Calculated properties

Crystal, Symmetry, Theory, Result
layered perovskite BaLa₂In₂O₇, -, r²SCAN, "root mean square atomic displacement (Ba, ∥ c, 298 K) 0.089 Å; root mean square atomic displacement (Ba, ⊥ c, 298 K) 0.100 Å; root mean square atomic displacement (La, ∥ c, 298 K) 0.067 Å; root mean square atomic displacement (La, ⊥ c, 298 K) 0.075 Å; root mean square atomic displacement (In, ∥ c, 298 K) 0.073 Å; root mean square atomic displacement (In, ⊥ c, 298 K) 0.060 Å"
Sc3ZrO6, P21/m, r²SCAN, "square root of the a-axis mean-square displacement of Sc at 298 K 0.066 Å; root-mean-square displacement of scandium atoms along b at 298 K 0.059 Å; root mean square atomic displacement (Sc, ∥ c, 298 K) 0.062 Å; square root of the a-axis mean-square displacement of Zr at 298 K 0.055 Å; root-mean-square displacement of zirconium atoms along b at 298 K 0.063 Å; root mean square atomic displacement (Zr, ∥ c, 298 K) 0.056 Å"
LiBaBS3, P21/c, r²SCAN, "square root of the a-axis mean-square displacement of Li at 298 K 0.167 Å; root-mean-square displacement of lithium atoms along b at 298 K 0.135 Å; root mean square atomic displacement (Li, ∥ c, 298 K) 0.160 Å; square root of the a-axis mean-square displacement of Ba at 298 K 0.123 Å; root-mean-square displacement of barium atoms along b at 298 K 0.119 Å; root mean square atomic displacement (Ba, ∥ c, 298 K) 0.116 Å"
monoclinic LaP₅, P2₁/m, r²SCAN, "square root of the a-axis mean-square displacement of La at 298 K 0.087 Å; root-mean-square displacement of lanthanum atoms along b at 298 K 0.089 Å; root mean square atomic displacement (La, ∥ c, 298 K) 0.119 Å; square root of the a-axis mean-square displacement of P at 298 K 0.100 Å; root-mean-square displacement of phosphorus atoms along b at 298 K 0.094 Å; root mean square atomic displacement (P, ∥ c, 298 K) 0.109 Å"